At the r2SCAN meta-GGA level, Nd2MgPtO6 (#14) shows an occupation n_5d per Nd atom of 1.2, an occupied Nd 5d band center relative to the valence band maximum of -3.50 eV, an occupation n_5d per Pt atom of 7.6, an occupied Pt 5d band center relative to the valence band maximum of -3.78 eV, an occupation n_2p per O atom of 5.0 and an occupied O 2p band center relative to the valence band maximum of -3.05 eV.

At the r2SCAN+U+rVV10 level, Mn3FeCl8 (#12) shows a theoretical smallest valence-to-conduction band separation at the same k-point of 3.09 eV.

At the r2SCAN meta-GGA level, ZrNi4P2 (#136) shows a ħω_p of 3.34 eV, a Fermi-surface rms average of vF of 2.45 ×10⁵ m/s, a figure of merit ρ0λ of 12.0 ×10⁻¹⁶ Ω m², a lowest Drude plasma frequency of 3.26 eV, a Drude plasma energy (maximum over directions) of 3.49 eV and a product of bulk resistivity and mean free path (ρ0λ) along the optimal axis of 10.8 ×10⁻¹⁶ Ω m².

At the r2SCAN meta-GGA level, Pd2BiAs (#166) shows a mean Bader effective charge QB of Pd of -0.27 e, a mean Bader effective charge QB of Bi of 0.54 e and a mean Bader effective charge QB of As of 0.00 e.